First-principles data

CdLi2Pd in Fm-3m, neutral Pd vacancy, 32-atom supercell
functional: r²SCAN
near-Fermi-level density of states (DOS, window half-width ≈ 0.4 eV): 0.320 states/eV per atom

ordered Ba0.5Ca0.5 in Pm-3m
functional: PBEsol+D3(BJ)
remark: doubtful: it includes the strain energy of another functional's geometry
ΔEf: 0.04 eV atom⁻¹

B4TaTi in P6/mmm, neutral B vacancy, 24 atoms per supercell, pure elements as reference
functional: PBE
remark: doubtful: it includes the strain energy of another functional's geometry
ΔEf: 1.18 eV

AlB2-type B2Ta
functional: SCAN
near-Fermi-level density of states (DOS, window half-width ≈ 0.4 eV): 0.313 states/eV per atom

inverse Heusler Mn2CoAl in F-43m
functional: PBEsol
remark: doubtful
volume per atom: 11.2 Å3/atom

Al2GaInS6 in R3
functional: PET-OMat-S (machine-learned potential)
ΔEf: -0.74 eV atom⁻¹

TiNbAlC in P-3m1, neutral C vacancy (next to 6 Ti), 32-atom cell, from the pure elements
functional: PBEsol
ΔEf: 3.12 eV

C2SiTi in P63mc, P dopant on a C site (next to 1 Si and 3 Ti), 1 of 16 replaced
functional: PBE
remark: doubtful
total magnetization of the cell: 0.250 Bohr magnetons
largest local spin magnetic moment μ_spin: 0.025 Bohr magnetons

InMg6Zn5 in Imm2
functional: PBE
remark: doubtful: the cell and its end members may not have kept one structure
mixing enthalpy with respect to P-6m2 MgIn and P-6m2 MgZn: -5.242 meV/atom

MgO6Ta2(001) in P42/mnm, 18.4 Å slab
functional: r²SCAN
ionization potential (IP): 7.78 eV

Ge2SbScTe5(010) in Cm, 5.9 Å slab
functional: MACE-MPA-0 (machine-learned potential)
surface energy σ: 0.09 J m-2

LaTh3Zn2 in Fmm2
functional: r²SCAN
a-axis lattice constant: 5.438 Å
b: 10.93 Å
cell length c: 10.99 Å